Simulation summary

Formula  Case  Method  Remark  Result
gas-phase dissociative ionization e⁻ + InCl3(NMe3) → InCl3⁺ + NMe3 + 2 e⁻  -  r2SCAN-D4//ωB97X-D3(BJ)  not checked against measurements  0 K thermochemical threshold energy 12.32 eV
β-Si3N4(0001) (6.0 NH2/nm², 6.0 NH/nm²)  B atom (in BCl2H5HfN3; bonded to 2 N and 2 Cl) of the adsorbed product of the step Hf-N-H* + BCl3 → Hf-N-BCl2* + HCl (earlier: HfCl4 binds at N-H and loses Cl as HCl, then NH3 replaces the grafted group's Cl with NH2, releasing HCl (three times)), adsorption density 0.67 nm⁻²  r2SCAN ΔSCF on r2SCAN+rVV10 geometries  its lab check passed, but had no case like this; the product may have lower forms  B 1s XPS binding energy referred to the vacuum level of the surface before adsorption and calibrated to a single measured peak 194.93 eV
wurtzite AlN with Mg on 8.33% of the cation sites and Ti on 8.33% of the cation sites  (0001) film at 0% biaxial strain, one quasi-random Al40Mg4Ti4N48 cell, uniform polarization reversal through the layered hexagonal structure  HSE06 on r2SCAN+rVV10 geometries  -  calculated VBM–CBM gap (at the transition state) 2.22 eV
monoclinic HfO2(001) with a bridging hydroxyl coverage of 7.6 OH/nm²  reaction O-H* + AlMe2Cl → O-AlMeCl* + CH4 (first ligand exchange), 1.06 nm² surface cell  ωB97M-V//r2SCAN+rVV10  r2SCAN+rVV10 missed its lab check on barriers  ΔE‡ (from the adsorbed state) 0.55 eV; TS energy vs. separated reactants -1.78 eV; reverse barrier from the adsorbed products 2.45 eV